First-principles data

compound & system & theory & remark & E_seg at the most favorable segregation site, relative to a substitutional site in bulk Cu (negative if bound) [eV] \\
\hline
fcc Cu Σ9 (221)[1-10] symmetrical tilt grain boundary with P impurity & one impurity atom per 0.77 nm² & PBEsol & the same calculation in r2SCAN missed its lab check & -0.58 \\